{"compound": "Re3MoS4Te4", "space_group": "R3m", "method": "HSE", "remark": "doubtful: it includes the strain energy of another functional's geometry", "enthalpy of formation [eV/atom]": -0.51}
{"compound": "C3H4I2O2", "space_group": "P2_1/c", "system": "under 1.5 GPa pressure", "method": "DFT-LDA", "calculated smallest direct gap [eV]": 2.496}
{"compound": "Ag4Pb", "space_group": "C2/m", "method": "r²SCAN+SOC", "remark": "doubtful: the cells may differ in a second way, such as a distortion that only some of them made, so their differences needn't come from the stated change", "density of states N(E) averaged over approximately E_F ± 0.2 eV [states/eV per atom]": 0.249}
{"compound": "Mo3CrAl2C2", "space_group": "P3m1", "system": "+2.25% shear strain between [1-100] and [11-20]", "method": "r²SCAN", "reflectance R at λ = 589 nm [%]": 41.14, "real refractive index (589 nm)": 2.917, "extinction coefficient at 589 nm": 2.116, "real refractive index (193 nm)": 2.091, "extinction coefficient at 193 nm": 2.837}
{"compound": "In5SbAs4", "space_group": "I4/mmm", "system": "at 1 GPa", "method": "GGA-PBEsol", "atomic volume [Å^3/atom]": 23.3}
{"compound": "Co2Pt2PdNi", "space_group": "P4mm", "method": "PET-OMat-S (machine-learned potential)", "atomic volume [Å^3/atom]": 13.3}
{"compound": "HfZr2Se6", "space_group": "P-31c", "method": "SG4", "CBM effective mass [m0]": 0.44}
{"compound": "TaMnIr2", "space_group": "Pmmm", "system": "at 4 GPa", "method": "GGA-PBEsol", "remark": "not the ground state", "total magnetic moment per atom [μ_B/atom]": 0.00}
{"compound": "Al4PAsBiSb", "space_group": "Pm", "method": "HSE", "remark": "doubtful", "CBM effective mass [m0]": 0.17}
{"compound": "MgCd3Zn2S6", "space_group": "P3m1", "method": "GGA-PBEsol", "CBM effective mass [m0]": 0.16}
{"compound": "NbCo2", "space_group": "P6_3/mmc", "system": "[0001] axis strained uniaxially by -1%", "method": "HISS", "density of states N(E) averaged over approximately E_F ± 0.4 eV [states/eV per atom]": 0.375, "spin polarization ratio near the Fermi energy [%]": 10.06, "max. atomic spin moment m_s [μB]": 2.103}
{"compound": "Ti3VAl2N2", "space_group": "P-3m1", "method": "PET-OMat-S (machine-learned potential)", "enthalpy of formation [eV/atom]": -1.11}
{"compound": "Ca2HfBiO6", "space_group": "R3", "method": "GGA-PBEsol", "unit-cell edge length a [Å]": 5.719, "unit-cell edge length c [Å]": 14.66, "crystal density [g/cm^3]": 6.762, "average nearest-neighbor distance ⟨d_NN⟩ [Å]": 2.136}
{"compound": "Ti2Ni2Au", "space_group": "P4/mbm", "method": "EAM (force field)", "bulk modulus B_0 [GPa]": 120}
{"compound": "ZnAl4Sb4Te", "space_group": "R3m", "method": "r²SCAN", "calculated electronic band gap [eV]": 1.48}
{"compound": "CoAu6Al", "space_group": "P4/mmm", "method": "r²SCAN", "remark": "not the ground state; doubtful", "density of states N(E) averaged over approximately E_F ± 0.4 eV [states/eV per atom]": 0.348}
{"compound": "TiPtSi2", "space_group": "Pmmm", "method": "PET-OMat-S (machine-learned potential)", "remark": "doubtful: it relaxed to a cell whose proportions differ from the given one's by over 8%", "enthalpy of formation [eV/atom]": -0.57}
{"compound": "Ag5FI4", "space_group": "I4/mmm", "method": "r²SCAN", "crystal density [g/cm^3]": 6.373, "average nearest-neighbor distance ⟨d_NN⟩ [Å]": 2.667, "unit-cell edge length a [Å]": 9.909, "unit-cell edge length c [Å]": 5.657, "⟨d_NN⟩ (I site, 5-fold coordination) [Å]": 3.010}
{"compound": "RhNiCu2Al4", "space_group": "Imma", "method": "GGA-PBEsol", "atomic volume [Å^3/atom]": 12.7}
{"compound": "ordered SnSe0.75Te0.25", "system": "2D slab, in the Ge4Se3Te lattice", "method": "HSEsol", "remark": "doubtful: the cells may differ in a second way, such as a distortion that only some of them made, so their differences needn't come from the stated change", "calculated smallest direct gap [eV]": 0.647, "harmonic mean of the directional hole effective masses [m0]": 0.095}
{"compound": "ScGe2BiTe5", "space_group": "P3m1", "method": "HSE", "remark": "doubtful: it includes the strain energy of another functional's geometry", "enthalpy of formation [eV/atom]": -0.47}
{"compound": "C16Co2F24Se8", "space_group": "P-1", "system": "in the C16Co2F24S8 lattice", "method": "r²SCAN+rVV10", "total magnetic moment per atom [μ_B/atom]": 0.04}
{"compound": "Y2CuGe6", "space_group": "Amm2", "method": "SCAN", "remark": "doubtful: it includes the strain energy of another functional's geometry", "enthalpy of formation [eV/atom]": -0.50}
{"compound": "Ti2MnIr2PdSn2", "space_group": "P-4m2", "method": "r²SCAN", "crystal density [g/cm^3]": 11.73, "average nearest-neighbor distance ⟨d_NN⟩ [Å]": 2.699, "unit-cell edge length a [Å]": 4.203, "unit-cell edge length c [Å]": 7.044, "⟨d_NN⟩ (Sn site, 14-fold coordination) [Å]": 2.920}
{"compound": "MnPt9Au2", "space_group": "P4/mmm", "system": "+1.5% biaxial strain parallel to (100), zero out-of-plane strain", "method": "optB88-vdW", "density of states N(E) averaged over approximately E_F ± 0.4 eV [states/eV per atom]": 0.972, "spin polarization ratio near the Fermi energy [%]": 5.79, "max. atomic spin moment m_s [μB]": 3.718}
{"compound": "SrIn", "space_group": "P6_3/mmc", "method": "HSE12s", "atomic volume [Å^3/atom]": 42.2}
{"compound": "V3Fe2Co3", "space_group": "Pm", "method": "SevenNet-l3i5 (machine-learned potential)", "atomic volume [Å^3/atom]": 11.5}
{"compound": "C8H9NOS", "space_group": "P-1", "system": "under 3 GPa pressure", "method": "r²SCAN+rVV10", "harmonic mean of the directional hole effective masses [m0]": 2.049}
{"compound": "Ti3Co5", "space_group": "Cmmm", "method": "r²SCAN", "density of states N(E) averaged over approximately E_F ± 0.2 eV [states/eV per atom]": 0.529, "spin polarization ratio near the Fermi energy [%]": 5.67, "max. atomic spin moment m_s [μB]": 1.194}
{"compound": "MgMnRu4Ga2", "space_group": "P4/mmm", "system": "ordered P4/mmm structure with 67% unlike-atom pairs", "method": "GGA-PBEsol", "total magnetic moment per atom [μ_B/atom]": 0.26}
{"compound": "Zr6Ge2N", "space_group": "P-31m", "system": "-2% (11-20) biaxial strain", "method": "r²SCAN", "density of states N(E) averaged over approximately E_F ± 0.2 eV [states/eV per atom]": 0.645, "E_strain [meV/atom]": 7.230, "mean biaxial stress (tension positive) [GPa]": -3.023}
{"compound": "ZnAl3AsTe4", "space_group": "P1", "method": "r²SCANh", "calculated electronic band gap [eV]": 2.54}